Within GW (G₀W₀@PBEsol), Y2O2Te (No. 139) is found to have a calculated lowest direct band-gap energy E_dir of 3.252 eV.